DFT results

Sr2Ag3AlSn4 (P-4m2), neutral tin vacancy (site 3 of 3), 30 atoms per supercell by r²SCAN -> mean outward shift of the defect site's first shell of neighbours -0.313 Å, largest shift of a host atom 0.777 Å